Calculated properties

RPBE//rev-vdW-DF2 predicts that Al–I bond scission of AlI* to Al* + I* over Cu(111) (remark: an earlier saddle may be higher) has an activation barrier from the adsorbed reactant of 0.73 eV and an energy of the transition state relative to the gas-phase reactant of -1.07 eV.
r2SCAN+rVV10 predicts that zinc blende GaN with Sc on 16.7% of the cation sites (stress-free, one quasi-random Ga40Sc8N48 cell) (remark: not checked against measurements) has an energy relative to the wurtzite phase of 45.1 meV per formula unit.
harmonic transition-state theory on RPBE//rev-vdW-DF2 predicts that the elementary step Al(CH3CH(CH2)CH3)2* + RhCl(PF3)2* → Al(CH3CH(CH2)CH3)2Cl* + Rh(PF3)2* on RhAl(110) with mixed Al/Rh termination (remark: an adsorbate has partly split; no saddle, as the path falls straight to the products) has a log10 of the backward rate constant in s⁻¹ (300 °C, per site at unit coverages) of 5.8.
DFT (r2SCAN) gives an As–N defect pair (As$_{\mathrm{Si}}$–N$_{\mathrm{i}}$) in diamond cubic Si (charge 0, Cs symmetry, local vibrational mode: the highest of 3) an isotope shift of the harmonic wavenumber (¹⁵N in place of ¹⁴N at the defect's N) of -27.1 cm-1.